- In4GaP3As2 [R3m, No. 160], +3% uniaxial strain along [11-20]: r2SCAN meta-GGA lowest optical phonon at the zone centre (negative if imaginary) 34.76 cm⁻¹
- NaBeAs [P4/nmm]: HSE06 hybrid DFT lowest optical phonon at the zone centre (negative if imaginary) 110.0 cm⁻¹
- Sn2Ge2Se3Te [Pm, No. 6], +3% uniaxial strain along [010]: r2SCAN+rVV10 lowest optical phonon at the zone centre (negative if imaginary) 28.67 cm⁻¹
- NbTaW2Si2 [Fmm2]: HSE12s lowest optical phonon at the zone centre (negative if imaginary) 88.79 cm⁻¹
- Ga4AlN2As3 [R3m, No. 160]: r2SCAN meta-GGA lowest optical phonon at the zone centre (negative if imaginary) 49.82 cm⁻¹
- In5GaAl2O12 [P1, No. 1], +1% biaxial strain in the (100) plane: r2SCAN meta-GGA lowest optical phonon at the zone centre (negative if imaginary) 108.6 cm⁻¹, mean electronic relative permittivity 3.985, long-wavelength refractive index (mean over directions) 1.996
- hcp Ag [P63/mmc], +2.25% shear strain between [0001] and [11-20]: PET-OMat-S (machine-learned potential) lowest optical phonon at the zone centre (negative if imaginary) 62.23 cm⁻¹
- ZrNbWPd [Immm, No. 71], +2% uniaxial strain along [010]: DFT (PBEsol) lowest optical phonon at the zone centre (negative if imaginary) 47.70 cm⁻¹
- Zr3Ir2NiZnAl2 [Amm2, No. 38]: MACE-MPA-0 (machine-learned potential) lowest optical phonon at the zone centre (negative if imaginary) 91.53 cm⁻¹
- silicon monotelluride (SiTe) [Cmc21, No. 36]: rVV10 lowest optical phonon at the zone centre (negative if imaginary) 56.63 cm⁻¹
- VRh2 [Cmcm]: SevenNet-0 (machine-learned potential) lowest optical phonon at the zone centre (negative if imaginary) 61.89 cm⁻¹
- Ti3Pd5 [P4/mmm], +3% biaxial strain in the (001) plane: r2SCAN meta-GGA lowest optical phonon at the zone centre (negative if imaginary) 51.39 cm⁻¹
- beta-AuSe [C2/m], +1.5% uniaxial strain along [001]: rVV10 lowest optical phonon at the zone centre (negative if imaginary) 53.08 cm⁻¹
- Ba4PI4Br [C2/m, No. 12], +1.6% biaxial strain in the (100) plane: DFT (PBEsol) lowest optical phonon at the zone centre (negative if imaginary) 16.04 cm⁻¹, mean electronic relative permittivity 4.197, long-wavelength refractive index (mean over directions) 2.049
- Ba2SrPbPt2O6 [Cm, No. 8], -0.8% biaxial strain in the (010) plane: SevenNet-l3i5 (machine-learned potential) lowest optical phonon at the zone centre (negative if imaginary) -33.14 cm⁻¹
- germanium(IV) sulfide (GeS2) [I-42d, No. 122]: DFT (PBEsol) lowest optical phonon at the zone centre (negative if imaginary) 89.13 cm⁻¹
- Zn3CdO2S2 [C2, No. 5], +3% biaxial strain in the (001) plane: r2SCAN meta-GGA lowest optical phonon at the zone centre (negative if imaginary) 80.04 cm⁻¹
- SnTe3 [P4/mmm]: PET-OMat-S (machine-learned potential) lowest optical phonon at the zone centre (negative if imaginary) -41.30 cm⁻¹
- YSc2GaN4 [Cmmm, No. 65], -2.4% biaxial strain in the (001) plane, other dimensions held: PET-OMat-S (machine-learned potential) lowest optical phonon at the zone centre (negative if imaginary) 95.88 cm⁻¹
- Al5P2AsSb2 [R3m, No. 160], -3% biaxial strain in the (0001) plane: PET-OMat-S (machine-learned potential) lowest optical phonon at the zone centre (negative if imaginary) 34.86 cm⁻¹
- TaPd2 [Immm, No. 71], +2.4% biaxial strain in the (001) plane: PET-OMat-S (machine-learned potential) lowest optical phonon at the zone centre (negative if imaginary) 104.0 cm⁻¹
- Ga4NP2As [Cm, No. 8], +2.4% biaxial strain in the (001) plane: GFN1-xTB (tight binding) lowest optical phonon at the zone centre (negative if imaginary) 65.34 cm⁻¹
- NaAgCdSnS4 [I-4, No. 82]: r2SCAN meta-GGA lowest optical phonon at the zone centre (negative if imaginary) 40.89 cm⁻¹, mean electronic relative permittivity 5.244, long-wavelength refractive index (mean over directions) 2.290
- ZrRuFeSn [F-43m, No. 216], +2.4% uniaxial strain along [110]: HSEsol lowest optical phonon at the zone centre (negative if imaginary) 187.3 cm⁻¹